Simulation summary

ordered Zn0.25Cd0.75S0.25Te0.75 (No. 160) by SCAN (remark: doubtful: it includes the strain energy of another functional's geometry) => energy relative to the composition-weighted average of Cd4STe3 and Zn4STe3 in their P-43m forms 7.84 meV atom⁻¹